At the PBEsol (partly with r²SCAN force constants) + T-matrix and Boltzmann transport level, F(i) in OZn (defect charge -1, conc. 1E20 cm-3, w/o free-carrier scattering, directional avg.) (remark: the same calculation in r2SCAN missed its lab check on dopants that give free carriers; the defect's scattering is probably a little low) shows a lattice thermal conductivity at 300 K (free paths limited by boundaries to 20 nm) of 8.91 W/(m K), a lattice thermal conductivity at 300 K (free paths limited by boundaries to 100 nm) of 16.5 W/(m K) and a lattice thermal conductivity at 300 K (free paths limited by boundaries to 1000 nm) of 26.6 W/(m K).
According to r²SCAN + T-matrix and Boltzmann transport, nitrogen vacancies in BN [F-43m, #216] (charge +1, defect conc. 1E20 cm-3, w/o free-carrier scattering) (remark: this method missed its lab check on dopants that give free carriers; the defect's scattering is probably a little low; a lower structure may have been missed; this charge state may not be the stable one) has a lattice thermal conductivity at 300 K (free paths limited by boundaries to 20 nm) of 53.9 W/(m K), a lattice thermal conductivity at 300 K (free paths limited by boundaries to 100 nm) of 125 W/(m K) and a lattice thermal conductivity at 300 K (free paths limited by boundaries to 1000 nm) of 234 W/(m K).
At the HSE06 (partly with r²SCAN force constants) + T-matrix and Boltzmann transport level, As(C) in C [Fd-3m, #227] (defects of charge +1, ignoring scattering from mobile carriers) (remark: the same calculation in r2SCAN missed its lab check on dopants that give free carriers; rough, as it's largely extrapolated to long waves; from a small supercell, whose images affect the defect strongly) shows a lattice thermal conductivity at 300 K (1e21 defects/cm³) of 191 W/(m K).
According to PBEsol (partly with r²SCAN force constants) + T-matrix and Boltzmann transport, As(N) in beta-N4Si3 (N Wyckoff site 6h, +2 charge state, As displaced into an interstitial-vacancy-like configuration, defect density 1 × 10²⁰ cm⁻³, phonon-carrier scattering neglected, orientational average) (remark: the same calculation in r2SCAN missed its lab check on dopants that give free carriers; the defect's scattering is probably a little low; this method makes the pure crystal's conductivity far too high) has a lattice thermal conductivity at 300 K (free paths limited by boundaries to 20 nm) of 14.3 W/(m K), a lattice thermal conductivity at 300 K (free paths limited by boundaries to 100 nm) of 23.0 W/(m K) and a lattice thermal conductivity at 300 K (free paths limited by boundaries to 1000 nm) of 32.1 W/(m K).
At the PBEsol (partly with r²SCAN force constants) + T-matrix and Boltzmann transport level, Zn on C's site in 4H-SiC [P63mc] (4H polytype, hexagonal (h) C site, neutral, 2 unpaired electrons, 1e20 defects/cm³, averaged over directions) (remark: the same calculation in r2SCAN missed its lab check; leaves out scattering by the defect's spin or reorientation; may not be converged in the phonon mesh; from a small supercell, whose images affect the defect strongly; sensitive to a small gap between the defect's levels) shows a lattice thermal conductivity at 300 K (free paths limited by boundaries to 20 nm) of 21.1 W/(m K), a lattice thermal conductivity at 300 K (free paths limited by boundaries to 100 nm) of 38.3 W/(m K) and a lattice thermal conductivity at 300 K (free paths limited by boundaries to 1000 nm) of 57.0 W/(m K).
According to PBEsol (partly with r²SCAN force constants) + T-matrix and Boltzmann transport, Ge(Ga) in GaN (defect charge +1, conc. 1E20 cm-3, w/o free-carrier scattering, directional avg.) (remark: the same calculation in r2SCAN missed its lab check on dopants that give free carriers; the defect's scattering is probably a little low) has a lattice thermal conductivity at 300 K (with only the defect's force-constant change) of 198 W/(m K).
According to r²SCAN + T-matrix and Boltzmann transport, Cr(In) in GaInO4Zn [R3m, #160] (ordered structure, neutral defect, 3 unpaired electrons, directionally averaged) (remark: this method missed its lab check; leaves out scattering by the defect's spin or reorientation; the real, disordered material conducts heat much less well) has a lattice thermal conductivity at 300 K (1e17 defects/cm³) of 24.8 W/(m K), a lattice thermal conductivity at 300 K (1e18 defects/cm³) of 24.7 W/(m K), a lattice thermal conductivity at 300 K (1e19 defects/cm³) of 24.6 W/(m K), a lattice thermal conductivity at 300 K (1e20 defects/cm³) of 23.3 W/(m K) and a lattice thermal conductivity at 300 K (1e21 defects/cm³) of 17.5 W/(m K).
According to r²SCAN + T-matrix and Boltzmann transport, Cl(O) in cubic In2O3 (charge +1, defect conc. 1E20 cm-3, w/o free-carrier scattering) (remark: this method missed its lab check on dopants that give free carriers; the defect's scattering is probably a little low) has a lattice thermal conductivity at 300 K (free paths limited by boundaries to 20 nm) of 3.50 W/(m K), a lattice thermal conductivity at 300 K (free paths limited by boundaries to 100 nm) of 5.70 W/(m K) and a lattice thermal conductivity at 300 K (free paths limited by boundaries to 1000 nm) of 9.56 W/(m K).
At the HSE06 (partly with r²SCAN force constants) + T-matrix and Boltzmann transport level, Co(Al) in sapphire (Al2O3) (q = -1, S = 3/2, without phonon–carrier scattering, n_def = 1×10²⁰ cm⁻³) (remark: the same calculation in r2SCAN missed its lab check on dopants that give free carriers; the defect's scattering is probably a little low; leaves out scattering by the defect's spin or reorientation) shows a lattice thermal conductivity at 300 K (perpendicular to c) of 31.2 W/(m K) and a lattice thermal conductivity at 300 K (along c) of 32.0 W/(m K).
At the HSE06 (partly with r²SCAN force constants) + T-matrix and Boltzmann transport level, Fe(Hf) in monoclinic HfO2 (isotropic average, defect density 1e20 cm-3, -1 charge state, 5 unpaired spins, electron-phonon scattering not included) (remark: the same calculation in r2SCAN missed its lab check on dopants that give free carriers; leaves out scattering by the defect's spin or reorientation; the host's anharmonic force constants fit less well than usual) shows a lattice thermal conductivity at 300 K (with only the defect's mass change) of 12.4 W/(m K).
According to PBEsol (partly with r²SCAN force constants) + T-matrix and Boltzmann transport, B on N's site in wurtzite AlN [P63mc] (charge +4, B relaxed off the site, like an interstitial beside a vacancy, no free-carrier scattering, 1e20 defects/cm³, averaged over directions) (remark: the same calculation in r2SCAN missed its lab check on dopants that give free carriers; the defect's scattering is probably a little low) has a lattice thermal conductivity at 300 K (free paths limited by boundaries to 20 nm) of 20.9 W/(m K), a lattice thermal conductivity at 300 K (free paths limited by boundaries to 100 nm) of 35.8 W/(m K) and a lattice thermal conductivity at 300 K (free paths limited by boundaries to 1000 nm) of 57.4 W/(m K).
At the HSE06 (partly with r²SCAN force constants) + T-matrix and Boltzmann transport level, C on Be's site in wurtzite BeO [P63mc] (charge +2, no free-carrier scattering, 1e20 defects/cm³, averaged over directions) (remark: the same calculation in r2SCAN missed its lab check on dopants that give free carriers; the defect's scattering is probably a little low) shows a lattice thermal conductivity at 300 K (free paths limited by boundaries to 20 nm) of 40.7 W/(m K), a lattice thermal conductivity at 300 K (free paths limited by boundaries to 100 nm) of 84.5 W/(m K) and a lattice thermal conductivity at 300 K (free paths limited by boundaries to 1000 nm) of 143 W/(m K).
At the PBEsol (partly with r²SCAN force constants) + T-matrix and Boltzmann transport level, Co(Al) in AlAs (q = -1, S = 3/2, without phonon–carrier scattering, n_def = 1×10²⁰ cm⁻³) (remark: the same calculation in r2SCAN missed its lab check on dopants that give free carriers; leaves out scattering by the defect's spin or reorientation) shows a lattice thermal conductivity at 300 K (with only the defect's mass change) of 57.2 W/(m K).
According to r²SCAN + T-matrix and Boltzmann transport, Li(i) in InP (charge +1, defect conc. 1E20 cm-3, w/o free-carrier scattering) (remark: this method missed its lab check on dopants that give free carriers; the defect's scattering is probably a little low) has a lattice thermal conductivity at 300 K (free paths limited by boundaries to 20 nm) of 4.12 W/(m K), a lattice thermal conductivity at 300 K (free paths limited by boundaries to 100 nm) of 10.2 W/(m K) and a lattice thermal conductivity at 300 K (free paths limited by boundaries to 1000 nm) of 24.2 W/(m K).
According to HSE06 (partly with r²SCAN force constants) + T-matrix and Boltzmann transport, Sn(As) in cubic AsB (defects of charge -1, ignoring scattering from mobile carriers) (remark: the same calculation in r2SCAN missed its lab check on dopants that give free carriers) has a lattice thermal conductivity at 300 K (1e17 defects/cm³) of 1600 W/(m K), a lattice thermal conductivity at 300 K (1e18 defects/cm³) of 1390 W/(m K), a lattice thermal conductivity at 300 K (1e19 defects/cm³) of 698 W/(m K), a lattice thermal conductivity at 300 K (1e20 defects/cm³) of 203 W/(m K) and a lattice thermal conductivity at 300 K (1e21 defects/cm³) of 76.5 W/(m K).
At the HSE06 (partly with r²SCAN force constants) + T-matrix and Boltzmann transport level, Mg(Ga) in monoclinic Ga2O3 (octahedral Ga site, -1 charge state, free-carrier scattering neglected, defect concentration 1×10²⁰ cm⁻³, directionally averaged) (remark: the same calculation in r2SCAN missed its lab check on dopants that give free carriers) shows a lattice thermal conductivity at 300 K (with only the defect's mass change) of 15.8 W/(m K).
At the r²SCAN + T-matrix and Boltzmann transport level, Sn(As) in AsGa (charge -1, defect conc. 1E20 cm-3, w/o free-carrier scattering) (remark: this method missed its lab check on dopants that give free carriers) shows a lattice thermal conductivity at 300 K (with only the defect's mass change) of 37.9 W/(m K).
At the HSE06 (partly with r²SCAN force constants) + T-matrix and Boltzmann transport level, Ba(Mg) in MgO (charge-neutral) (remark: the same calculation in r2SCAN missed its lab check) shows a lattice thermal conductivity at 300 K (1e17 defects/cm³) of 54.8 W/(m K), a lattice thermal conductivity at 300 K (1e18 defects/cm³) of 54.2 W/(m K), a lattice thermal conductivity at 300 K (1e19 defects/cm³) of 50.3 W/(m K), a lattice thermal conductivity at 300 K (1e20 defects/cm³) of 34.2 W/(m K) and a lattice thermal conductivity at 300 K (1e21 defects/cm³) of 12.9 W/(m K).
According to PBEsol (partly with r²SCAN force constants) + T-matrix and Boltzmann transport, C(P) in zinc-blende BP [F-43m, #216] (charge -1, defect conc. 1E20 cm-3, w/o free-carrier scattering) (remark: the same calculation in r2SCAN missed its lab check on dopants that give free carriers; from a small supercell, whose images affect the defect strongly) has a lattice thermal conductivity at 300 K (with only the defect's mass change) of 381 W/(m K) and a lattice thermal conductivity at 300 K (with only the defect's force-constant change) of 439 W/(m K).
According to HSE06 (partly with r²SCAN force constants) + T-matrix and Boltzmann transport, B(i) in zinc-blende Ge0.5Si0.5 (ordered structure, +1 charge state, defect concentration 1×10²⁰ cm⁻³, electron-phonon scattering neglected) (remark: the same calculation in r2SCAN missed its lab check on dopants that give free carriers; from a small supercell, whose images affect the defect strongly; the real, disordered material conducts heat much less well) has a lattice thermal conductivity at 300 K (with only the defect's force-constant change, as if it had no mass) of 84.7 W/(m K).